According to r2SCAN, a (11-20)-oriented rhombohedral Y2BiTe surface (space group R-3m) (t_film = 10.9 Å) has a density of states within about 0.2 eV of the Fermi level of 0.526 states/eV per atom.
At the PBEsol level, a (100)-oriented tetragonal FeCoPtNi surface (space group I-4m2) (t_film = 7.3 Å) shows a density of states within about 0.2 eV of the Fermi level of 1.067 states/eV per atom, a spin polarisation near the Fermi level of -57.22 % and a largest spin moment on one atom of 3.046 μB.
At the r2SCAN level, a (100)-oriented tetragonal TaMo2B2 surface (space group P4/mbm) (t_film = 9.1 Å) shows a density of states within about 0.2 eV of the Fermi level of 0.547 states/eV per atom.
At the PBEsol level, a (010)-oriented orthorhombic HfRh6Al5 surface (space group Cmmm) (t_film = 18.9 Å) shows a density of states within about 0.2 eV of the Fermi level of 0.437 states/eV per atom.
According to r2SCAN, a (110)-oriented monoclinic Ir3Se2Te4 surface (space group C2/m) (t_film = 7.7 Å) has a density of states within about 0.2 eV of the Fermi level of 0.498 states/eV per atom.
At the GAM level, the (110) surface of TaSe4 (space group P4/mcc) (8.3 Å film) (remark: doubtful) shows a density of states within about 0.2 eV of the Fermi level of 0.351 states/eV per atom.
At the r2SCAN level, a (100)-oriented monoclinic Ag2Zn8Ga surface (space group C2/m) (t_film = 13.4 Å) shows a density of states within about 0.2 eV of the Fermi level of 0.289 states/eV per atom.
According to LDA, a (110)-oriented MnP-type iridium monosilicide surface (space group Pnma) (t_film = 7.0 Å) has a density of states within about 0.2 eV of the Fermi level of 0.485 states/eV per atom.
At the r2SCAN level, the (100) surface of SrNbO3 (space group I4/mcm) (5.7 Å film) shows a density of states within about 0.2 eV of the Fermi level of 0.582 states/eV per atom.
At the BEEF-vdW level, a (100) film of PdAuSn6Sb2 (about 12 Å thick (on the ordered crystal's own axes), with Bi for the outermost Sn) shows a density of states within about 0.2 eV of the Fermi level of 0.515 states/eV per atom.
According to PBEsol, the (110) surface of PdAuIn2 (space group P4/mmm) (4.7 Å film) (remark: doubtful: the k-mesh, or the interpolation on it, may be too coarse) has a density of states within about 0.2 eV of the Fermi level of 0.285 states/eV per atom.
At the LDA level, a slab cut parallel to the (110) plane of SrSc4Zn5 (~7 Å thick, indexed on the ordered crystal's axes, outermost Sr replaced by Ba) shows a density of states within about 0.2 eV of the Fermi level of 0.946 states/eV per atom.
At the PBEsol level, a (010) film of YPtAg (about 14 Å thick (on the ordered crystal's own axes), with Nd for the outermost Y) (remark: doubtful) shows a density of states within about 0.2 eV of the Fermi level of 2.338 states/eV per atom and a spin polarisation near the Fermi level of 80.06 %.
According to HSE06, a (110)-oriented tetragonal Co3PdNi2 surface (space group P4/mmm) (t_film = 3.5 Å) (remark: doubtful: the cells may be in different spin or electronic states, so their differences needn't come from the stated change) has a density of states within about 0.2 eV of the Fermi level of 0.228 states/eV per atom and a largest spin moment on one atom of 2.379 μB.
According to r2SCAN+D3(BJ)-ATM, a (10-11)-oriented rhombohedral Pt4Ag surface (space group R-3m) (t_film = 7.2 Å) has a density of states within about 0.2 eV of the Fermi level of 1.241 states/eV per atom.
According to r2SCAN, Sr4SnP (space group P4/mmm) has a density of states within about 0.2 eV of the Fermi level of 0.410 states/eV per atom.
According to PBEsol, a (110)-oriented tetragonal TiVC surface (space group I41md) (t_film = 4.3 Å) has a density of states within about 0.2 eV of the Fermi level of 0.764 states/eV per atom.
According to PBEsol+SOC, tetragonal SmPtSi (space group I41md) has a density of states within about 0.2 eV of the Fermi level of 3.256 states/eV per atom, a largest spin moment on one atom of 5.304 μB and a largest orbital moment on one atom, in size of 2.104 μB.
According to PBEsol, a (100)-oriented tetragonal Hf4VN4 surface (space group I4/m) (t_film = 13.8 Å) has a density of states within about 0.2 eV of the Fermi level of 0.461 states/eV per atom.
At the PBEsol level, the (001) surface of MgCu4P2 (space group P42/mnm) (9.3 Å film) shows a density of states within about 0.2 eV of the Fermi level of 0.169 states/eV per atom.
At the PBEsol level, tetragonal TiTe4 (space group P4/mcc) shows a density of states within about 0.2 eV of the Fermi level of 0.264 states/eV per atom, a shear modulus (Hill average) of 22.76 GPa, a Young's modulus (Hill average) of 56.47 GPa, an elastic constant C11 of 88.04 GPa, an elastic constant C12 of 15.81 GPa and an elastic constant C13 of 22.65 GPa.
At the r2SCAN level, the (001) surface of UPt (space group Cmcm) (4.0 Å film) shows a density of states within about 0.2 eV of the Fermi level of 1.426 states/eV per atom, a spin polarisation near the Fermi level of 50.80 % and a largest spin moment on one atom of 2.713 μB.
At the r2SCAN level, cubic TaNbMoMn (space group F-43m) shows a density of states within about 0.2 eV of the Fermi level of 0.735 states/eV per atom and a mean Fermi velocity of 4.455 10⁵ m/s.
According to HSE06, a (110)-oriented tetragonal CrIr2Zn surface (space group P4/mmm) (t_film = 9.6 Å) has a density of states within about 0.2 eV of the Fermi level of 0.431 states/eV per atom.
At the HSE06 level, a (11-20)-oriented trigonal Zr2Ni3CuGa2 surface (space group P3m1) (t_film = 4.1 Å) shows a density of states within about 0.2 eV of the Fermi level of 0.565 states/eV per atom.
According to r2SCAN, a slab cut parallel to the (010) plane of La3Au2As4 (~8 Å thick, indexed on the ordered crystal's axes, outermost As replaced by P) has a density of states within about 0.2 eV of the Fermi level of 0.243 states/eV per atom.
At the r2SCAN+rVV10 level, a (110)-oriented tetragonal RhCo surface (space group I41/amd) (t_film = 6.4 Å) shows a density of states within about 0.2 eV of the Fermi level of 0.850 states/eV per atom, a spin polarisation near the Fermi level of -62.18 % and a largest spin moment on one atom of 2.287 μB.
At the HSE06 level, Ta3MoAs3P (space group Cm) shows a density of states within about 0.2 eV of the Fermi level of 0.314 states/eV per atom.
According to HSE06, a (100)-oriented tetragonal BaIr2As2 surface (space group I4/mmm) (t_film = 4.0 Å) has a density of states within about 0.2 eV of the Fermi level of 0.736 states/eV per atom.
At the PBEsol level, a (10-10)-oriented trigonal NbW2 surface (space group P-3m1) (t_film = 11.7 Å) shows a density of states within about 0.2 eV of the Fermi level of 0.634 states/eV per atom.
At the HISS level, the (101) surface of CuAl5 (space group P4/mmm) (10.9 Å film) (remark: doubtful) shows a density of states within about 0.2 eV of the Fermi level of 0.360 states/eV per atom.
According to r2SCAN, a (100)-oriented tetragonal HfTaC2 surface (space group P4/nmm) (t_film = 9.6 Å) has a density of states within about 0.2 eV of the Fermi level of 0.338 states/eV per atom.